Simulation summary

GW (G0W0@r²SCAN) run on gunningite (ZnSO4·H2O) finished: calculated bandgap = 8.11 eV
r²SCAN run on GdCo12B6 (R-3m) finished: formation energy = -0.24 eV atom⁻¹
r²SCAN+U+rVV10 run on CaCl5LiMn (#15) finished: electron mass parallel to the b-axis = 3.4 mₑ, electron effective mass m* along a direction tilted 5° from the reciprocal axis a* = 4.2 mₑ, electron effective mass at 5° from the c axis = 6.5 mₑ
r²SCAN run on AgHfZn (#187) finished: N(EF) = 0.53 per eV per atom
r²SCAN run on BaCaCoN2 (C2/m) finished: volume per atom = 19.1 Å3/atom
HSE06 run on O8RbV3 (#11) finished: calculated direct gap Eg^dir = 3.61 eV, calculated SOC-corrected band gap = 3.46 eV
r²SCAN run on GeNbTi (#129) finished: average QTAIM atomic volume of Ti = 11.8 Å^3, average QTAIM atomic volume of Nb = 16.6 Å^3, average QTAIM atomic volume of Ge = 20.8 Å^3
r²SCAN run on Al3GaPt2 (#26) finished: unscreened plasma energy of the conduction electrons = 5.29 eV, lowest principal unscreened plasma frequency = 4.97 eV, lowest plasmon frequency = 18.28 eV, −ε1/ε2 at 633 nm = 0.16, opaque-surface solar absorptance α_sol = 39 %, visible transmittance T_vis at a film thickness of 10 nm = 29 %
r²SCAN run on GeHf4P (#124) (remark: metallic, and in good metals electrons carry most of the heat) finished: bulk-to-shear modulus ratio = 1.41, compressional wave velocity = 4.85 km s⁻¹, transverse sound velocity = 2.93 km s⁻¹, average sound velocity = 3.24 km s⁻¹, Debye temperature TD = 365 K, lower limit of lattice thermal conductivity = 0.85 W/m·K
r²SCAN run on GaIr4Sn3Sr2 (#115) finished: CIELAB lightness L* = 79, a* coordinate in CIELAB color space = -1, b* = 2, C* = 2
r²SCAN run on In13Mg3 (#38) finished: NN In–In separation = 3.17 Å, shortest Mg–In bond length = 3.19 Å
r²SCAN run on CaF3H (#64) finished: formation energy = -3.21 eV atom⁻¹
r²SCAN run on Al4Mn5Ti (#123) finished: ωp = 4.77 eV, Fermi-surface rms average of vF = 4.98 ×10⁵ m/s, bulk resistivity × electron mean free path = 12.3 ×10⁻¹⁶ Ω m², minimum plasma frequency = 3.66 eV, ħω_p (max) = 5.24 eV, ρ × λ (best axis) = 9.84 ×10⁻¹⁶ Ω m²
r²SCAN run on GeSiY2 (#11) finished: average QTAIM atomic volume of Y = 16.9 Å^3, average QTAIM atomic volume of Ge = 27.8 Å^3, average QTAIM atomic volume of Si = 27.3 Å^3
r²SCAN run on B4HoRe (#55) finished: G = 206 GPa, E = 483 GPa, transverse contraction ratio = 0.17, density = 10.7 g/cm^3, bulk modulus B = 244 GPa, universal anisotropy factor AU = 0.02
r²SCAN+rVV10 run on AsGePSn (#156) finished: DOS-weighted average of E − EF over occupied Ge 4p states = -4.28 eV, electron occupation of the 4s subshell per arsenic atom = 1.7, DOS-weighted average of E − EF over occupied As 4s states = -11.19 eV, electron occupation of the 4p subshell per arsenic atom = 3.5, DOS-weighted average of E − EF over occupied As 4p states = -3.72 eV, electron occupation of the 3p subshell per phosphorus atom = 3.6
r²SCAN run on Co2SiV (#123) finished: volume per atom = 10.8 Å3/atom
r²SCAN+U+rVV10 run on cesium trichlorochromate(II) (#15) finished: E above hull = 0.0 meV/atom, density = 3.53 g/cm^3
r²SCAN shifted to the HSE06 gap run on AcFN (#12) finished: RI at 589 nm (27° from the c axis) = 2.20, refractive index nb at 589 nm = 2.38, index of refraction at 21° to the a-axis for a wavelength of 589 nm = 2.55
r²SCAN run on C2GaNNb4 (#187) finished: shortest Nb–C bond length = 2.15 Å, shortest Nb–N bond length = 2.31 Å, shortest Nb–Ga bond length = 2.86 Å
r²SCAN run on MnRhS4Ti (#8) finished: electric field gradient Vzz at Ti = -2.56 ×10²¹ V/m², ηQ(Ti) = 0.02, magnitude of e²qQ/h at the Ti site = 15.3 MHz, maximum titanium nuclear quadrupole resonance (NQR) frequency = 3.28 MHz
r²SCAN+rVV10 run on AgBi2CsO4 (#12) finished: electric field gradient Vzz at Cs = -22.1 ×10²¹ V/m², ηQ(Cs) = 0.03, magnitude of e²qQ/h at the Cs site = 1.83 MHz, maximum cesium nuclear quadrupole resonance (NQR) frequency = 0.392 MHz, electric field gradient Vzz at Ag = -27.2 ×10²¹ V/m², ηQ(Ag) = 0.04
r²SCAN run on BGa2Pd6 (#225) finished: C11 = 224 GPa, C12 = 144 GPa, C44 = 29.6 GPa
r²SCAN run on AgInScSn (#47) finished: product of resistivity and electron mean free path along the least favourable axis = 18.0 ×10⁻¹⁶ Ω m²
r²SCAN+rVV10 run on AlAsBa2Bi (#11) finished: absorption cross section per unit volume of a small sphere in water from 400 to 700 nm = 12 μm²/μm³, absorption cross section per unit volume of a small sphere in water from 700 to 1350 nm = 8.7 μm²/μm³
r²SCAN+rVV10 run on CuRbSe3Th (#63) finished: formation energy = -1.54 eV atom⁻¹
r²SCAN run on LaAu2Ga (P63/mmc) finished: volume per atom = 22.4 Å3/atom
r²SCAN+rVV10 run on Cs2HfI4Br2 (C2/m) finished: electric field gradient Vzz at Br = 14.4 ×10²¹ V/m², ηQ(Br) = 0.33, magnitude of e²qQ/h at the Br site = 107 MHz, maximum bromine nuclear quadrupole resonance (NQR) frequency = 54.7 MHz
r²SCAN run on Gd2Zr2O7 (Fd-3m) finished: average QTAIM atomic volume of Gd = 14.6 Å^3, average QTAIM atomic volume of Zr = 10.0 Å^3, average QTAIM atomic volume of O = 14.1 Å^3
r²SCAN+U run on FeV(PO4)2 (P1) finished: ⟨q_Bader⟩(Fe) = 2.04 e, ⟨q_Bader⟩(V) = 2.07 e, ⟨q_Bader⟩(P) = 3.90 e, ⟨q_Bader⟩(O) = -1.49 e
HSE06 run on LuFeBr (P-3m1) finished: calculated bandgap = 0.00 eV
r²SCAN run on KSc(CO3)2 (R-3) finished: E above hull = 0.0 meV/atom, cohesive energy of the solid = 5.98 eV atom⁻¹, density = 2.65 g/cm^3